{"compound": "the reaction CH3NH* → CH3N* + H* on Mo(321)", "method": "RPBE//rev-vdW-DF2", "intrinsic activation energy of the surface step, from the adsorbed reactant [eV]": 1.17}
{"compound": "dissociation of adsorbed OCHNCHO into adsorbed OCHNCO and H on Cu(111)", "method": "rev-vdW-DF2", "remark": "this method missed its lab check", "intrinsic activation energy of the surface step, from the adsorbed reactant [eV]": 1.44}
{"compound": "reaction Nb(N(CH3)2)2* → Nb(CH3NCH2)(N(CH3)2)* + H* on Si-terminated NbSi2(10-12)", "method": "r2SCAN+rVV10//rev-vdW-DF2", "remark": "the same calculation in rev-vdW-DF2 missed its lab check", "intrinsic activation energy of the surface step, from the adsorbed reactant [eV]": 1.19}
{"compound": "the reaction Al(N(CH3)2)F2* → Al(N(CH3)2)F* + F* on Al/Rh-terminated RhAl(110)", "method": "r2SCAN+rVV10//rev-vdW-DF2", "remark": "the same calculation in rev-vdW-DF2 missed its lab check", "intrinsic activation energy of the surface step, from the adsorbed reactant [eV]": 0.85, "E_a,app (from the gas-phase reactant) [eV]": -1.85}